Q: What does DD-PBE0 on HSE06 geometries give for Sb on C's site in C in Fd-3m (charge 0, spin 1/2, about C3v symmetry, nucleus: Sb with 7 C at 1.87 to 2.58 Å, part of the defect and with the most spin) (remark: the cell is far too small for this state)?
A: The e²qQ/h for ¹²¹Sb is 43.0 MHz and the net unpaired spin inside the atomic Voronoi polyhedron is 0.052 electrons.

Q: What does r2SCAN on HSE06 geometries give for a Sb_Ga center in cubic GaP (charge -1, spin 1/2, about C3v symmetry, nucleus: Sb with 3 P at 2.59 Å, part of the defect and with the most spin)?
A: The e²qQ/h for ¹²¹Sb is 385 MHz and the net unpaired spin inside the atomic Voronoi polyhedron is 0.326 electrons.